Calculated properties

Compound  Symmetry  Case  Functional  Remark  Result
ZrCaO2S  #123  -  DFT (PBE)  -  calculated minimum vertical band gap 2.574 eV
Sn3RhLa  #107  -  PET-OMat-S (machine-learned potential)  -  single-crystal elastic constant C44 12.25 GPa; ν_VRH 0.370; v_L (polycrystal) 3.629 km s⁻¹; transverse wave speed c_T in a polycrystalline solid 1.646 km s⁻¹; θ_D^el 187.5 K
Co3MnLi4O8  #166  -3% biaxial strain parallel to (0001), zero out-of-plane strain  DFT (PBEsol)  -  magnetization M 0.1 μB/atom
Al2CdSe2Te2  #1  -  PET-OMAD-S (machine-learned potential)  -  mean atomic volume 28 Å³/atom
As2Te3 (arsenic telluride)  -  freestanding sheet, uniaxial ε = -0.75% along the shortest lattice translation  PBEsol+D3(BJ)  -  calculated bandgap 0.6 eV
Hf2ZrTiO8  Pm  -1.2% uniaxial strain along [001]  DFT (PBEsol)  -  mean atomic volume 11 Å³/atom
Hf3SiO8  #215  -  MACE-MPA-0+D3(BJ) (machine-learned potential)  -  mean atomic volume 10 Å³/atom
In2Ga3AlP6  Cm  +3% uniaxial strain along [010]  PET-OMAD-S (machine-learned potential)  -  strain-induced change in total energy 5.935 meV/atom; uniaxial stress σ (positive in tension) 2.856 GPa
CuPt-ordered GaInAs2  -  -  DFT (PBE)  -  mean atomic volume 27 Å³/atom
PbZrTe3  R3m  -  PET-OMAD-S (machine-learned potential)  doubtful: it includes the strain energy of another functional's geometry  enthalpy of formation -0.6 eV atom⁻¹
GaAlAsP  #25  (010) in-plane biaxial strain of +2.4%  HSE06@PBE  -  calculated bandgap 2.0 eV
delta-tungsten mononitride  #187  -  DFT-LDA  -  N(E_F) 0.521 states/eV per atom; avg. Fermi velocity v_F 6.976 10⁵ m/s
VNbTi2O8  #8  -  PET-OMat-S+D3(BJ) (machine-learned potential)  without LO-TO splitting  highest-frequency Γ mode without LO–TO splitting 856 cm⁻¹
SiGe  #166  ε_[11-20] = -1%, uniaxial  HSE03  -  calculated minimum vertical band gap 1.308 eV
CdSnN2 (cadmium tin nitride)  #156  -  SevenNet-l3i5 (machine-learned potential)  -  single-crystal elastic constant C44 29.57 GPa; ν_VRH 0.356; v_L (polycrystal) 4.895 km s⁻¹; transverse wave speed c_T in a polycrystalline solid 2.315 km s⁻¹; θ_D^el 305.0 K
YNa5Se2S2  #4  -  DFT (PBEsol)  -  electron band mass 0.32 m_e